{"compound": "Sn3Pb2Si3", "space_group": "P3m1", "system": "at 4 GPa", "method": "r2SCAN", "ΔV/V0 [%]": -6.699}